- RaPd5 [P6/mmm]: PBEsol magnetization M 0.0 μB per atom